At the HSE12s+SOC level, ZrIr2In(100) (space group No. 139) (film thickness 8.6 Å) (remark: doubtful: it includes the strain energy of another functional's geometry) shows a surface energy of 2.21 J/m².
According to N12, the (100) surface of PtNi2 (space group C2/m) (15.4 Å film) has a net moment of 0.55 μB per atom.
At the PET-OMat-S+D3(BJ) (machine-learned potential) level, Bi on the Sn site in ZnIn2SnO6 (space group No. 146) (substitution level 1/7) shows a substitution energy of 2.57 eV.
At the GGA-PBEsol level, ordered Cu2CdSiTe1.5Se2.5 (space group No. 8) shows an energy of mixing from Cu2CdSiTe4 and Cu2CdSiSe4 in the Aem2 structure of 12.97 meV/atom.
At the PET-OMat-S (machine-learned potential) level, ordered PbS0.2Te0.8(010) (space group No. 12) (film thickness 4.5 Å) shows a surface energy of 0.15 J/m².
At the DFT-LDA level, Sn on the vanadium site in inverse trirutile WV2O6 (substitution level 1/8) shows a density of states within about 0.4 eV of the Fermi level of 0.536 states/eV per atom, a spin polarisation near the Fermi level of 53.64 %, a net spin moment of the cell of 14.15 μB and a largest spin moment on one atom of 1.732 μB.
According to MVS, Pd4AuIn(010) (space group No. 12) (film thickness 7.8 Å) (remark: doubtful) has a density of states within about 0.2 eV of the Fermi level of 0.528 states/eV per atom.
At the r²SCAN level, Ti on the La site in LaCN2F (space group No. 63) (substitution level 1/6) shows a net spin moment of the cell of 1 μB and a largest spin moment on one atom of 0.850 μB.
At the EV93 level, Sr2Sb(100) (space group No. 139) (film thickness 7.4 Å) shows a work function of 2.39 eV.
At the SCAN+rVV10 level, Ag substituting for Pd in BaPd2Al3 (space group P6/mmm) (1 in 12) (remark: doubtful: it includes the strain energy of another functional's geometry) shows a substitution energy of 1.24 eV.
According to r²SCAN+SOC, MgRhPdZn(110) (space group No. 216) (film thickness 6.4 Å) has a surface energy of 1.59 J/m².
According to DD-r²SCANH, Mg2GeSi2O8 (space group No. 12) has a calculated widest gap near the Fermi level of 7.241 eV and a calculated gap between filled and empty levels of 7.241 eV.
According to GGA-PBEsol, BaVRuO6(11-20) (space group No. 149) (film thickness 10.2 Å) (remark: not the ground state) has an electron affinity of 4.99 eV.
According to HSE, As on the O site (next to 3 Ca and 3 Mg) in Ca2MgO3 (space group No. 164) (substitution level 1/12) has a calculated widest gap near the Fermi level of 2.411 eV, a calculated gap between filled and empty levels of 0.884 eV, a net spin moment of the cell of 1 μB and a largest spin moment on one atom of 0.393 μB.
At the HSE level, La4SnPbO10 (space group P2/m) shows a density of 7.851 g/cm³, a mean distance to the nearest neighbour of 2.237 Å, a lattice constant a of 6.589 Å, a lattice constant b of 3.416 Å, a lattice constant c of 9.790 Å and a β of the conventional cell of 91.07 °.
At the HSE level, a neutral Te vacancy (site 2 of 6) in TiMoSeTe3 (space group P3m1) (36-atom cell) (remark: doubtful: the cell, or its vacuum, may be too small for this result) shows a density of states within about 0.4 eV of the Fermi level of 0.147 states/eV per atom.
At the r²SCAN level, BaMnGa3 (space group No. 123) (remark: doubtful: the k-mesh, or the interpolation on it, may be too coarse) shows a lattice constant a of 4.831 Å and a lattice constant c of 4.820 Å.
At the rev-vdW-DF2 level, Zr2IrPtSi2 (space group Pmn21) shows a density of states within about 0.4 eV of the Fermi level of 0.485 states/eV per atom.
According to optB88-vdW, Sb substituting for Cd (site 2 of 2) in Mg3Cd3Zn2Se8 (space group P-4) (1 in 6) (remark: doubtful) has a calculated widest gap near the Fermi level of 0.506 eV.
At the r²SCAN+rVV10 level, ordered Co6Hf0.5Ti0.5Si4 (space group No. 187) shows a volume of 11.4 Å³ per atom.
At the r²SCAN level, U2Ni2In (space group No. 127) (remark: doubtful: the average over energy may be far from the value at the Fermi level itself, and can even change the other way) shows a spin polarisation near the Fermi level of 46.30 %.
At the GGA-PBEsol level, CaPtCuGa2(100) (space group No. 119) (film thickness 4.1 Å) shows a surface energy of 1.04 J/m².
According to revTPSS, Fe substituting for B in BN (space group F-43m) (1 in 27) has a net spin moment of the cell of 1 μB and a largest spin moment on one atom of 0.828 μB.
According to GGA-PBEsol, Sr2Pd2Ag (space group No. 127) has a shear modulus (Hill average) of 18.45 GPa, a Young's modulus (Hill average) of 49.83 GPa, an elastic constant C11 of 71.42 GPa, an elastic constant C12 of 49.13 GPa, an elastic constant C13 of 41.96 GPa and an elastic constant C33 of 91.50 GPa.